Computed values

formula & space group & method & remark & magnetic moment [μB per atom] \\
\hline
KNaS & Pnma & r2SCAN+rVV10 & - & 0.00 \\
titanium(III) oxybromide (TiOBr) & Pmmn & HSE06+D3 & - & 0.00 \\
ZrVSi & P4/nmm & r²SCAN & the magnetic order is undecided & 0.00 \\
LuZr$_{2}$Te$_{6}$ & P$\bar{3}$1m & PBE & - & 0.00 \\
quartz (silicon dioxide) & P3$_{1}$21 & r²SCAN & - & 0.00 \\
NaNi2MnO6 & R3 & r2SCAN+U & - & 0.40 \\
Ba$_{3}$Ca$_{3}$IrPt$_{2}$ & P$\bar{6}$2m & r²SCAN & - & 0.00 \\
Hf2PS2 & R-3m & r²SCAN & - & 0.00 \\
TiAuAl & P63/mmc & r²SCAN & - & 0.00 \\
LaRu$_{3}$Si$_{2}$ & P6/mmm & r²SCAN & - & 0.00 \\
Pd$_{2}$CuAg$_{5}$ & I4mm & r²SCAN & - & 0.00 \\
Na$_{3}$SiHS$_{3}$ & R3m & r²SCAN & - & 0.00 \\
Np$_{2}$NiC$_{2}$ & I4/mmm & r²SCAN & - & 1.19 \\
rammelsbergite (nickel diarsenide) & Pnnm & PBE & - & 0.00 \\
ScThAsTe2 & Cmcm & r²SCAN & - & 0.00 \\
Cs$_{3}$Cu$_{3}$Nb$_{2}$Te$_{8}$ & C2/c & r2SCAN+rVV10 & - & 0.00 \\
Ca$_{3}$Pd$_{13}$Sb$_{2}$ & Cmmm & r²SCAN & - & 0.00 \\
DyPt2Si2 & I4/mmm & r²SCAN & 4f moments left out & 0.00 \\
LaBiOSe$_{2}$ & P4/nmm & r2SCAN+rVV10 & - & 0.00 \\
Cs$_{2}$PdBr$_{4}$F$_{2}$ & I4/mmm & r2SCAN+rVV10 & - & 0.00 \\
BaGd$_{2}$O$_{4}$ & Pnma & r²SCAN & - & 0.00 \\
Li$_{3}$FeO$_{4}$ & Cmmm & r2SCAN+U & - & 0.00 \\
ZrOF & P2$_{1}$/c & r2SCAN+D4 & - & 0.00 \\
B2 PrMg & - & r²SCAN & 4f moments left out & 0.00 \\
WSiAs & C2/m & r2SCAN+rVV10 & - & 0.00 \\
rock-salt rubidium hydride & - & r2SCAN+rVV10 & - & 0.00 \\
BaPdAl & P6$_{3}$/mmc & r²SCAN & - & 0.11 \\
KCu$_{5}$Te$_{3}$ & P3m1 & r2SCAN+rVV10 & - & 0.00 \\
Cu$_{5}$TeCl$_{3}$ & R3m & r2SCAN+rVV10 & - & 0.00 \\
Ti(SO$_{3}$)(SO$_{4}$) & R3 & r²SCAN & - & 0.00 \\
Bi$_{2}$ZnO$_{6}$ & P$\bar{3}$1m & r²SCAN & - & 0.00 \\
AlGe$_{14}$VO$_{32}$ & Cmmm & r2SCAN+rVV10 & - & 0.00 \\